Calculated properties

When Al on the Si site paired with interstitial H in quartz (silicon dioxide) (P3221) (charge +1, spin 1/2, about C1 symmetry, nucleus: H with 1 O at 0.98 Å, part of the defect, 3.33 Å from the atom with the most spin) is calculated with DD-PBE0 on HSE06 geometries (remark: HSE06, which gave the structure, may spread the hole too far), the ¹H Fermi contact coupling is 0.08 MHz, the ¹H anisotropic hyperfine constant b (A∥ = a + 2b) is 1.62 MHz and the atomic spin population (Voronoi partitioning) is -0.001 electrons.

We ran r²SCAN-D4/SMD//B3LYP-D4 with 12 explicit outer waters on the aqueous deprotonation reaction [Zn(C2H7O7P2)(H2O)4]⁺ → [Zn(C2H6O7P2)(H2O)4] + H⁺ (ligand, in any protonation state: 1-hydroxyethane-1,1-diphosphonate) (remark: the same calculation in ωB97M-V/SMD missed its lab check; the method's mean absolute error on like measurements is 2.6 log units) and found that its dissociation constant (pKa, 25 °C) is 2.0.

When an isolated W adatom on W(110) with in-surface Ti at a concentration of 1/4 ML is calculated with transition-state theory on PBEsol with r²SCAN+rVV10's prefactor (remark: not checked against measurements; the added element's arrangement is assumed), the single-path hopping rate in the most favorable direction at 25 °C is 6.4e-15 s⁻¹, the single-path hopping rate in the most favorable direction at 100 °C is 1.4e-09 s⁻¹, the single-path hopping rate in the most favorable direction at 250 °C is 0.0017 s⁻¹ and the single-path hopping rate in the most favorable direction at 400 °C is 4.1 s⁻¹.

We ran r²SCAN+rVV10 on rev-vdW-DF2 geometries on an ordered monolayer of the phosphonic acid C2H7O3P (R-PO(OH)2 → RPO3H* + H*, R = ethyl, H* on a surface anion) on bare anatase TiO2(101) (5.17 molecules per nm², 2 per cell) (remark: this kind of calculation missed its lab check; such changes were mostly too negative; protons moved, so the layer isn't quite the equation's product) and found that its work function change upon coating (vacuum level shift, no band bending) is -1.57 eV.